Calculated properties

Q: What does DFT (r2SCAN) give for P_Al substitution at the Σ3 (112)[1-10] STGB in CsCl-type NiAl (with 4.98 solute atoms per square nanometre)?
A: The closest P-Ni approach is 2.25 Å, the closest P-Al approach is 2.56 Å, the net Bader charge of the P solute atom is -0.81 e and the extra boundary-normal displacement of the grains compared with the clean boundary (positive = expansion) is -0.09 Å.